{"formula": "Sc2Ge2Te5", "sg": "#164", "case": "+1% uniaxial strain along [1-100]", "xc": "rev-vdW-DF2", "⟨ε⊥⟩ [%]": -0.244}
{"formula": "defect chalcopyrite mercury gallium selenide", "case": "-0.75% uniaxial strain along [001]", "xc": "DFT (PBEsol)", "⟨ε⊥⟩ [%]": 0.307}
{"formula": "ordered Si0.5Ge0.25Sn0.25", "sg": "#156", "case": "+1.6% uniaxial strain along [11-20]", "xc": "DFT (PBEsol)", "⟨ε⊥⟩ [%]": -0.359}
{"formula": "Sn3Ge5", "sg": "P3m1", "case": "+1.5% uniaxial strain along [11-20]", "xc": "DFT (PBEsol)", "⟨ε⊥⟩ [%]": -0.439}
{"formula": "ordered ZnS0.5Se0.5", "sg": "#156", "case": "-0.75% uniaxial strain along [11-20]", "xc": "DFT (PBE)", "⟨ε⊥⟩ [%]": 0.209}
{"formula": "NaSr2SiI", "sg": "P4mm", "case": "-1% uniaxial strain along [001]", "xc": "DFT (PBEsol)", "⟨ε⊥⟩ [%]": 0.037}
{"formula": "indium gallium aluminum nitride (InGaAlN3)", "sg": "#156", "case": "-1.2% uniaxial strain along [0001]", "xc": "DFT (PBEsol)", "⟨ε⊥⟩ [%]": 0.277}
{"formula": "Mn6GaSn", "sg": "P-6m2", "case": "+1.6% uniaxial strain along [0001]", "xc": "DFT (PBEsol)", "⟨ε⊥⟩ [%]": -0.304}
{"formula": "w-boron nitride", "case": "-2.4% uniaxial strain along [1-100]", "xc": "DFT (PBE)", "⟨ε⊥⟩ [%]": 0.241}
{"formula": "CdHgSTe", "sg": "#156", "case": "-0.5% uniaxial strain along [0001]", "xc": "DFT (PBE)", "⟨ε⊥⟩ [%]": 0.160}
{"formula": "Hf3Ge2", "sg": "P4/mbm", "case": "+1.2% uniaxial strain along [110]", "xc": "DFT (r2SCAN)", "⟨ε⊥⟩ [%]": -0.343}
{"formula": "wurtzite Si0.5Ge0.5", "sg": "#186", "case": "+1% uniaxial strain along [1-100]", "xc": "DFT (PBE)", "⟨ε⊥⟩ [%]": -0.163}